Simulation summary

orthorhombic SnSO (P2₁2₁2, #18), with the lattice vectors of PbSO by rVV10 (remark: without LO-TO splitting) -> highest zone-center phonon frequency 501 cm-1